DFT results

compound, case, functional, remark, transition level above valence band of GaN (+2/+1) [eV]
Ga vacancy near the interface of Al2O3 on GaN(0001), "4.2 Å into the GaN from interface 2, the N face, (000-1), of GaN against Al2O3, at a site bonded to 4 N", r2SCAN, one site in one model; a metastable level in HSE06; the defect moves or rebonds away from this site; includes a wider rearrangement of the stack; not converged with the cell's size; a broken-symmetry spin state; the same calculation in HSE06 missed its lab check, 0.18